First-principles data

crystal	symmetry	theory	hole effective mass m_h* harmonically averaged over directions [m₀]	G_H [GPa]	isotropic Young's modulus in the Voigt–Reuss–Hill (VRH) scheme [GPa]	C11 [GPa]	C12 [GPa]	measured
AlScO3	No. 161	DFT-PBEsol	1.058	103.3	262.3	383.5	178.2	AlScO3 (perovskite, Pnma): shear modulus 140 GPa (isotropic aggregate value)